Crystal & Space group & Theory & Result \\
\hline
BaPd₂Sn₂ & P2₁/m, No. 11 & r2SCAN meta-GGA & orbital-resolved DOS at EF for Ba 5d (eV⁻¹ per Ba atom) 0.48; orbital-resolved DOS at EF for Pd 4d (eV⁻¹ per Pd atom) 0.24; orbital-resolved DOS at EF for Sn 5s (eV⁻¹ per Sn atom) 0.054; orbital-resolved DOS at EF for Sn 5p (eV⁻¹ per Sn atom) 0.62 \\
FeCo₄Pt₃ & Immm, No. 71 & r2SCAN meta-GGA & orbital-resolved DOS at EF for Fe 3d (eV⁻¹ per Fe atom) 0.53; orbital-resolved DOS at EF for Co 3d (eV⁻¹ per Co atom) 0.78; orbital-resolved DOS at EF for Pt 5d (eV⁻¹ per Pt atom) 0.26 \\
GaCr₃VTe₈ & R3m, No. 160 & r²SCAN+rVV10 & orbital-resolved DOS at EF for Ga 4s (eV⁻¹ per Ga atom) 0.024; orbital-resolved DOS at EF for Ga 4p (eV⁻¹ per Ga atom) 0.016; orbital-resolved DOS at EF for Cr 3d (eV⁻¹ per Cr atom) 0.099; orbital-resolved DOS at EF for V 3d (eV⁻¹ per V atom) 0.60; orbital-resolved DOS at EF for Te 5s (eV⁻¹ per Te atom) 0.004; orbital-resolved DOS at EF for Te 5p (eV⁻¹ per Te atom) 0.11 \\
Gd₃Os & Pnma, No. 62 & r2SCAN meta-GGA & orbital-resolved DOS at EF for Gd 5d (eV⁻¹ per Gd atom) 0.63; orbital-resolved DOS at EF for Gd 4f (eV⁻¹ per Gd atom) 0.028; orbital-resolved DOS at EF for Os 5d (eV⁻¹ per Os atom) 0.28 \\
Ba2SrSbO6 & R-3 & r2SCAN meta-GGA & orbital-resolved DOS at EF for Ba 5d (eV⁻¹ per Ba atom) 0.078; orbital-resolved DOS at EF for Sr 4d (eV⁻¹ per Sr atom) 0.036; orbital-resolved DOS at EF for Sb 5s (eV⁻¹ per Sb atom) 0.00; orbital-resolved DOS at EF for Sb 5p (eV⁻¹ per Sb atom) 0.005; orbital-resolved DOS at EF for O 2p (eV⁻¹ per O atom) 0.92 \\
BaPd₂InSb & P4/nmm, No. 129 & r²SCAN+rVV10 & orbital-resolved DOS at EF for Ba 5d (eV⁻¹ per Ba atom) 0.29; orbital-resolved DOS at EF for Pd 4d (eV⁻¹ per Pd atom) 0.17; orbital-resolved DOS at EF for In 5s (eV⁻¹ per In atom) 0.044; orbital-resolved DOS at EF for In 5p (eV⁻¹ per In atom) 0.47; orbital-resolved DOS at EF for Sb 5s (eV⁻¹ per Sb atom) 0.039; orbital-resolved DOS at EF for Sb 5p (eV⁻¹ per Sb atom) 0.40 \\
Sc3RhIn2AlGe2 & Amm2 & r2SCAN meta-GGA & orbital-resolved DOS at EF for Sc 3d (eV⁻¹ per Sc atom) 0.64; orbital-resolved DOS at EF for Rh 4d (eV⁻¹ per Rh atom) 0.25; orbital-resolved DOS at EF for In 5s (eV⁻¹ per In atom) 0.015; orbital-resolved DOS at EF for In 5p (eV⁻¹ per In atom) 0.18; orbital-resolved DOS at EF for Al 3p (eV⁻¹ per Al atom) 0.13; orbital-resolved DOS at EF for Ge 4s (eV⁻¹ per Ge atom) 0.017 \\
quadruple perovskite CeCu₃Fe₄O₁₂ & - & r²SCAN+U & orbital-resolved DOS at EF for Ce 5d (eV⁻¹ per Ce atom) 0.038; orbital-resolved DOS at EF for Ce 4f (eV⁻¹ per Ce atom) 0.57; orbital-resolved DOS at EF for Cu 3d (eV⁻¹ per Cu atom) 0.61; orbital-resolved DOS at EF for Fe 3d (eV⁻¹ per Fe atom) 0.12; orbital-resolved DOS at EF for O 2p (eV⁻¹ per O atom) 0.24 \\
Mg₃HfCu₈ & P3m1, No. 156 & r2SCAN meta-GGA & orbital-resolved DOS at EF for Hf 5d (eV⁻¹ per Hf atom) 1.31; orbital-resolved DOS at EF for Cu 3d (eV⁻¹ per Cu atom) 0.12 \\
ScZr₃Al₈ & R3m, No. 160 & r2SCAN meta-GGA & orbital-resolved DOS at EF for Sc 3d (eV⁻¹ per Sc atom) 0.85; orbital-resolved DOS at EF for Zr 4d (eV⁻¹ per Zr atom) 1.11; orbital-resolved DOS at EF for Al 3p (eV⁻¹ per Al atom) 0.052 \\
ZrMo₂ & P6₃/mmc, No. 194 & r2SCAN meta-GGA & orbital-resolved DOS at EF for Zr 4d (eV⁻¹ per Zr atom) 0.32; orbital-resolved DOS at EF for Mo 4d (eV⁻¹ per Mo atom) 0.51 \\
RhPt₂Ag & P4/mmm, No. 123 & r2SCAN meta-GGA & orbital-resolved DOS at EF for Rh 4d (eV⁻¹ per Rh atom) 1.35; orbital-resolved DOS at EF for Pt 5d (eV⁻¹ per Pt atom) 0.67; orbital-resolved DOS at EF for Ag 4d (eV⁻¹ per Ag atom) 0.098 \\
CaCu₃P₂ & C2/m, No. 12 & r2SCAN meta-GGA & orbital-resolved DOS at EF for Ca 3d (eV⁻¹ per Ca atom) 0.15; orbital-resolved DOS at EF for Cu 3d (eV⁻¹ per Cu atom) 0.072; orbital-resolved DOS at EF for P 3p (eV⁻¹ per P atom) 0.21 \\
Tl₃HgSe₂ & C2/m, No. 12 & r²SCAN+rVV10 & orbital-resolved DOS at EF for Tl 6s (eV⁻¹ per Tl atom) 0.096; orbital-resolved DOS at EF for Tl 6p (eV⁻¹ per Tl atom) 0.13; orbital-resolved DOS at EF for Hg 5d (eV⁻¹ per Hg atom) 0.009; orbital-resolved DOS at EF for Se 4p (eV⁻¹ per Se atom) 0.32 \\
SrRh₆Se₈ & R3̄, No. 148 & r2SCAN meta-GGA & orbital-resolved DOS at EF for Sr 4d (eV⁻¹ per Sr atom) 0.094; orbital-resolved DOS at EF for Rh 4d (eV⁻¹ per Rh atom) 0.65; orbital-resolved DOS at EF for Se 4p (eV⁻¹ per Se atom) 0.29 \\
Li2TaVS4 & P-6m2 & r2SCAN meta-GGA & orbital-resolved DOS at EF for Ta 5d (eV⁻¹ per Ta atom) 0.15; orbital-resolved DOS at EF for V 3d (eV⁻¹ per V atom) 0.38; orbital-resolved DOS at EF for S 3p (eV⁻¹ per S atom) 0.033 \\